[HLE17] CsTbS2 [#166]: mh* (harmonic average over directions) = 0.738 mₑ, maximum spin magnetic moment on a single atom = 5.503 μ_B